Calculated properties

We ran HSE06 on Ag2BGaO4 (space group I-4, no. 82) and found that its computed bandgap is 2.07 eV.
We ran r²SCAN on NbNiP2 (space group Pnma) and found that its single-crystal elastic constant C11 is 286 GPa, its single-crystal elastic constant C12 is 110 GPa, its single-crystal elastic constant C13 is 118 GPa, its single-crystal elastic constant C22 is 371 GPa, its single-crystal elastic constant C23 is 130 GPa and its single-crystal elastic constant C33 is 293 GPa.
When RbNa2PdO2 (space group Pnnm) is calculated with r²SCAN, the zz component of the Rb electric-field-gradient tensor in its principal axis system is 6.88 ×10²¹ V/m², the asymmetry parameter of the electric field gradient at Rb is 0.25, the absolute value of the nuclear quadrupole coupling constant of rubidium is 22.2 MHz, the highest-frequency Rb NQR line is 11.2 MHz, the zz component of the Na electric-field-gradient tensor in its principal axis system is 2.27 ×10²¹ V/m² and the asymmetry parameter of the electric field gradient at Na is 0.21.
We ran r²SCAN on Ag5BF8 (space group I-4, no. 82) and found that its density of states effective mass for electrons is 0.52 m0, its effective density of states for electrons at T = 300 K is 9.4e+18 cm⁻³, its energy separation between the two lowest conduction bands is 4.16 eV, its hole mass is 11 m0, its hole density-of-states effective mass is 12 m0 and its effective DOS Nv (T = 300 K) is 1e+21 cm⁻³.
When Br3CsCu (space group C2221, no. 20) is calculated with r²SCAN+rVV10, the distance to the convex hull is 0.0 meV/atom, the cohesive energy of the solid is 2.99 eV per atom and the crystal density is 4.86 g/cm³.
When Ga8IrPd2 (space group C2/m, no. 12) is calculated with r²SCAN, the mean Ir Bader volume is 22.1 Å³, the mean Pd Bader volume is 18.7 Å³ and the mean Ga Bader volume is 15.1 Å³.
When F11Fe10O9 (space group Pm, no. 6) is calculated with r²SCAN+U, the per-atom electron population of the occupied Fe(3d) states is 5.7, the band center ε_3d − E_VBM of occupied Fe states is -6.54 eV, the per-atom electron population of the occupied O(2p) states is 5.2, the band center ε_2p − E_VBM of occupied O states is -3.67 eV, the per-atom electron population of the occupied F(2p) states is 5.7 and the band center ε_2p − E_VBM of occupied F states is -5.69 eV.
When CoHfInRh (space group F-43m, no. 216) is calculated with r²SCAN, the imaginary part of the interband dielectric function at 0.5 eV is 37, the imaginary part of the interband dielectric function at 0.75 eV is 13, the imaginary part of the interband dielectric function at 1 eV is 20, the imaginary part of the interband dielectric function at 1.25 eV is 21, the imaginary part of the interband dielectric function at 1.5 eV is 21 and the imaginary part of the interband dielectric function at 2 eV is 15.
When FOV (space group Pnma, no. 62) is calculated with HSE06, the max abs(m) in V atomic spheres is 1.60 μB.
When ClH2LuO2 (space group P21/m, no. 11) is calculated with r²SCAN+rVV10, the in-plane me* is 1.0 m0, the density of states effective mass for electrons is 1.0 m0, the effective density of states for electrons at T = 300 K is 2.7e+19 cm⁻³, the energy separation between the two lowest conduction bands is 0.55 eV, the hole mass is 1.7 m0 and the hole mass mh along the layers is 1.4 m0.
When CsDy2LiS4 (space group Cmcm, no. 63) is calculated with r²SCAN+rVV10, the density of states effective mass for electrons is 0.68 m0, the effective density of states for electrons at T = 300 K is 1.4e+19 cm⁻³, the energy separation between the two lowest conduction bands is 0.04 eV, the hole mass is 1.5 m0, the hole density-of-states effective mass is 3.1 m0 and the effective DOS Nv (T = 300 K) is 1.4e+20 cm⁻³.
We ran r²SCAN on Ir2MgZn6 (space group R-3m, no. 166) and found that its mean atomic volume is 13.9 Å3/atom.
We ran r²SCAN on Fe3Nb2V (space group R-3m, no. 166) and found that its zz component of the Nb electric-field-gradient tensor in its principal axis system is -0.35 ×10²¹ V/m², its asymmetry parameter of the electric field gradient at Nb is 0.00, its absolute value of the nuclear quadrupole coupling constant of niobium is 2.71 MHz, its highest-frequency Nb NQR line is 0.451 MHz, its zz component of the V electric-field-gradient tensor in its principal axis system is -1.61 ×10²¹ V/m² and its asymmetry parameter of the electric field gradient at V is 0.00.
We ran r²SCAN on C2PV4 (space group Cmcm, no. 63) and found that its V 3d contribution to N(EF) in states per eV per V atom is 0.98, its C 2p contribution to N(EF) in states per eV per C atom is 0.079 and its P 3p contribution to N(EF) in states per eV per P atom is 0.086.
We ran r²SCAN on Ag4BaF12 (space group Im-3m, no. 229) and found that its optical dielectric constant (real part, 633 nm) is -4.8 and its ε2 at 633 nm is 1.4.
When CoMo12Si3 (space group Pmmm, no. 47) is calculated with r²SCAN, the density of states at the Fermi level is 0.52 per eV per atom.
When KOH·H2O (space group P21/c, no. 14) is calculated with r²SCAN, the bulk-to-shear modulus ratio is 2.29, the compressional wave velocity is 4.71 km/s, the shear-wave speed cs is 2.47 km/s, the mean acoustic wave velocity is 2.77 km/s, the T_Debye is 379 K and the glass limit of κ_lat is 1.1 W/(m·K).
When Sm2GaSbO7 (space group Imma) is calculated with r²SCAN, the minimum Sb–O interatomic distance is 1.97 Å, the minimum Ga–O interatomic distance is 1.99 Å and the minimum Sm–O interatomic distance is 2.22 Å.
We ran r²SCAN on BaCu2Rh3 (space group P6/mmm, no. 191) and found that its zz component of the Ba electric-field-gradient tensor in its principal axis system is 5.38 ×10²¹ V/m², its asymmetry parameter of the electric field gradient at Ba is 0.00, its absolute value of the nuclear quadrupole coupling constant of barium is 30.7 MHz, its highest-frequency Ba NQR line is 15.4 MHz, its zz component of the Rh electric-field-gradient tensor in its principal axis system is -3.93 ×10²¹ V/m² and its asymmetry parameter of the electric field gradient at Rh is 0.35.
When MgMn2O6W (space group P21/c, no. 14) is calculated with r²SCAN+U, the paramagnetic Curie temperature θp is -85 K.
When Ag3Ba3Ga8 (space group Immm, no. 71) is calculated with r²SCAN, the ΔHf is -0.35 eV per atom.
We ran r²SCAN on Ba2(CN2)F2 (space group P-3m1) and found that its density of states effective mass for electrons is 0.62 m0, its effective density of states for electrons at T = 300 K is 1.2e+19 cm⁻³, its energy separation between the two lowest conduction bands is 1.52 eV, its hole mass is 20 m0, its hole density-of-states effective mass is 26 m0 and its effective DOS Nv (T = 300 K) is 3.4e+21 cm⁻³.
When CsCaHCl2 (space group P4/mmm) is calculated with HSE06, the computed bandgap is 4.68 eV.
When B2TeO6 (space group P21/c) is calculated with r²SCAN, the minimum B–O interatomic distance is 1.36 Å and the minimum Te–O interatomic distance is 1.90 Å.